Computed values

According to DFT-PBEsol, RaMgPH [P3m1] (-1% biaxial strain in the (0001) plane) has an energy relative to the unstrained cell of 1.599 meV/atom and a mean in-plane stress, positive in tension of -1.142 GPa.
At the DFT-HSE06 level, CdSn3S4 [P4/mmm] shows a shear modulus (Hill average) of 28.58 GPa, a Young's modulus (Hill average) of 73.64 GPa, an elastic constant C11 of 96.89 GPa, an elastic constant C12 of 53.17 GPa, an elastic constant C13 of 22.40 GPa and an elastic constant C33 of 132.3 GPa.
According to LDA (VWN), NbIrCo4 [F-43m] has a density of states within about 0.2 eV of the Fermi level of 1.684 states/eV per atom, a spin polarisation near the Fermi level of -56.45 % and a largest spin moment on one atom of 1.336 μB.
According to DFT (LDA), Pb3Sn3SeS5 [Cm] (+1.5% biaxial strain in the (100) plane) has a volume of 25 Å³/atom.
At the LAK level, KLi2SeCl [I4mm] shows a calculated smallest direct gap of 3.475 eV.
According to DFT (LDA), Ti3Ni [Pm-3n] has a density of states within about 0.2 eV of the Fermi level of 1.293 states/eV per atom.
According to DFT-PBEsol, CsK2Ag3Sb2 [R-3m] has a formation energy of -0.3 eV/atom.
According to DFT-PBEsol, Au3Cu2Ag [C2/m] has a mean distance from Ag to its 12 nearest neighbours of 2.800 Å.
At the Stillinger-Weber (force field) level, HgZnTe2 [I-42d] (at 3 GPa) shows a lowest optical phonon at the zone centre (negative if imaginary) of 59.59 cm⁻¹.
At the LAK level, Cs2Mg2PAs [P4mm] shows a formation energy of -0.7 eV/atom.
According to DFT (LDA), Cd4SeS2Te [Cm] (remark: doubtful: it includes the strain energy of another functional's geometry) has a formation energy of -0.5 eV/atom.
At the DFT-PBEsol level, Ti2AlSn [I-4m2] shows a resistivity times mean free path, ρλ (mean over directions) of 14.52 10⁻¹⁶ Ω m², a resistivity times mean free path, ρλ (in the basal plane) of 13.49 10⁻¹⁶ Ω m², a resistivity times mean free path, ρλ (along c) of 17.12 10⁻¹⁶ Ω m², a Poisson's ratio (Hill average) of 0.253, a longitudinal speed of sound in a polycrystal of 6.049 km/s and a transverse speed of sound in a polycrystal of 3.480 km/s.